According to r²SCAN+rVV10, HgCd4Se5 in R3m has a shear modulus of 14 GPa and a Young's modulus of 39 GPa.
At the r2SCAN level, FeCo5Ga4 in R-3m shows a shear modulus of 96 GPa and a Young's modulus of 247 GPa.
According to r2SCAN, BaZn2O3 in Immm has a shear modulus of 56 GPa and a Young's modulus of 146 GPa.
According to r2SCAN, HfSe in P-6m2 has a shear modulus of 83 GPa and a Young's modulus of 207 GPa.
According to r²SCAN+rVV10, Sr3PbF8 in I4/mmm has a shear modulus of 33 GPa and a Young's modulus of 86 GPa.
According to r2SCAN, Mg2Cu3Ge in P6_3/mmc has a shear modulus of 63 GPa and a Young's modulus of 158 GPa.
At the r2SCAN level, Li4Ge5O12 in P-1 shows a shear modulus of 61 GPa and a Young's modulus of 147 GPa.
At the r²SCAN+rVV10 level, RhAu7 in Fm-3m shows a shear modulus of 20 GPa and a Young's modulus of 59 GPa.
According to r2SCAN, Ni2Ga2Si in P-3m1 has a shear modulus of 82 GPa and a Young's modulus of 210 GPa.
According to r2SCAN, LaHgGa in P-6m2 has a shear modulus of 37 GPa and a Young's modulus of 93 GPa.
At the r²SCAN+rVV10 level, Y2ReC2 in Pnma shows a shear modulus of 80 GPa and a Young's modulus of 199 GPa.
At the r²SCAN+rVV10 level, Pt2Bi3Te in P-3m1 shows a shear modulus of 22 GPa and a Young's modulus of 57 GPa.
According to r2SCAN, Rh3ZnAl2 in P4/mmm has a shear modulus of 112 GPa and a Young's modulus of 285 GPa.
At the r2SCAN level, AgPS in Pnma shows a shear modulus of 19 GPa and a Young's modulus of 51 GPa.
At the r2SCAN level, SrZn2N2 in P-3m1 shows a shear modulus of 83 GPa and a Young's modulus of 203 GPa.
At the r2SCAN level, BaY2Se4 in Pnma shows a shear modulus of 29 GPa and a Young's modulus of 74 GPa.
According to r²SCAN+U, FeAl7W8O32 in Cm has a shear modulus of 145 GPa and a Young's modulus of 367 GPa.
According to r2SCAN, Nb5Si3 in I4/mcm has a shear modulus of 113 GPa and a Young's modulus of 285 GPa. As measured, it has a Young's modulus of 330 GPa.
According to r²SCAN+rVV10, WAl15Bi8As8 in C2 has a shear modulus of 29 GPa and a Young's modulus of 74 GPa.
According to r2SCAN, NdCoGaH in P4/nmm has a shear modulus of 44 GPa and a Young's modulus of 110 GPa.
According to r2SCAN, Hf5ZrN6 in P3m1 has a shear modulus of 170 GPa and a Young's modulus of 421 GPa.
According to r2SCAN, K2AlF5 in P4/mmm has a shear modulus of 18 GPa and a Young's modulus of 46 GPa.
At the r2SCAN level, Sc11Ga20WO48 in F222 shows a shear modulus of 86 GPa and a Young's modulus of 223 GPa.
According to r²SCAN+rVV10, Cd4SiS6 in Cc has a shear modulus of 20 GPa and a Young's modulus of 52 GPa.
At the r2SCAN level, La2MgO2Se2 in P4_2/nmc shows a shear modulus of 38 GPa and a Young's modulus of 96 GPa.
At the r2SCAN level, Nb2Se2S in P2_1/m shows a shear modulus of 49 GPa and a Young's modulus of 121 GPa.
According to r²SCAN+rVV10, Zn4Se3S in Pmm2 has a shear modulus of 31 GPa and a Young's modulus of 81 GPa.
According to r2SCAN, Pd2SeS in P-4m2 has a shear modulus of 17 GPa and a Young's modulus of 48 GPa.
At the r2SCAN level, Ti2Ta2C3 in C2/m shows a shear modulus of 142 GPa and a Young's modulus of 355 GPa.
At the r²SCAN+U level, YTiNbO6 in P2_1/c shows a shear modulus of 80 GPa and a Young's modulus of 206 GPa.
At the r2SCAN level, ZrPd2Cu in Pmmn shows a shear modulus of 58 GPa and a Young's modulus of 155 GPa.
According to r²SCAN+rVV10, CaIn in I4/mmm has a shear modulus of 25 GPa and a Young's modulus of 62 GPa.